With r²SCAN, we obtain for PaTc₂Zr in Fm3̄m a magnetic moment per atom of 0.0 Bohr magnetons per atom. Calculations on MoNbTi in Fmm2 with r2SCAN+rVV10 yield a magnetic moment per atom of 0.0 Bohr magnetons per atom. Calculations on Ga₂SnTe in I4̄2d with r2SCAN+rVV10 yield a magnetic moment per atom of 0.0 Bohr magnetons per atom. With HSE, we obtain for Ca₂O₄Si in Fd3̄m a magnetic moment per atom of 0.0 Bohr magnetons per atom.